Task: estimate the rev-vdW-DF2 result for an ordered monolayer of the phosphonic acid C6H7O3P (R-PO(OH)2 → RPO3* + H2, R = phenyl) on bare (110)-oriented tantalum surface (grafting density 4.35 molecules/nm², 2 per simulation cell) (remark: this kind of calculation missed its lab check).
Answer: monolayer thickness (from the uncoated surface's top atom to the molecules', not counting H) 7.2 Å

Task: estimate the rev-vdW-DF2 result for an ordered monolayer of the carboxylic acid C5H10O2 (R-COOH → RCOO* + ½ H2, R = butyl) on bare TiC(100) surface (grafting density 3.57 molecules/nm², 1 per simulation cell) (remark: this kind of calculation missed its lab check).
Answer: monolayer thickness (from the uncoated surface's top atom to the molecules', not counting H) 5.4 Å